Simulation summary

* LaCrAs₂(11-20) surface (space group R-3m), 6.0 Å film: PBEsol+DMFT largest persistent d-electron local moment in the paramagnet 3.964 Bohr magnetons, largest instantaneous d-electron local moment 4.110 Bohr magnetons
* Ta2NbCo9 (space group R-3m), (0001) surface, 12.3 Å film: PBEsol+DMFT largest persistent d-electron local moment in the paramagnet 0.472 Bohr magnetons, largest instantaneous d-electron local moment 1.729 Bohr magnetons, m*/m_band 1.644